DFT results

Calculations on petedunnite (CaZnSi2O6) with DFT (r2SCAN) yield a hole effective mass in the heaviest direction of 6.90 m_e, a vertical energy spacing from the valence band edge to the next band below of 0.16 eV, a minimum energy separation to the next conduction band for states near the CBM of 2.21 eV, a minimum VB1–VB2 splitting over states near the VBM of 0.00 eV, an energy of the lowest opposite-spin conduction state above the conduction band minimum of 0.00 eV and an energy separation between the VBM and the opposite-spin valence band edge of 0.00 eV.